Crystal  System  Theory  Remark  W_Ti defect formation energy with chemical potentials from solid W and solid Ti [eV]  ΔE_seg (this site minus the equivalent site at 4.5 Å depth) [eV]
one tungsten atom incorporated substitutionally on the titanium sublattice 1.0 Å beneath the C49-TiSi2(021) surface terminated by silicon  axes a < c < b  BEEF-vdW on rescaled rev-vdW-DF2 geometries  the same calculation in rev-vdW-DF2 missed its lab check on pure metals; the real surface would probably be partly covered by its own adatoms  1.09  -0.38